Computed values

When the H–C complex (H_i–C_As) in zinc-blende boron arsenide (0 charge state, C_3v configuration) is calculated with r2SCAN, the H-C bond distance at the defect in the 64-site cell with one k-point is 1.230 Å and the net integrated spin magnetization is 0 μ_B.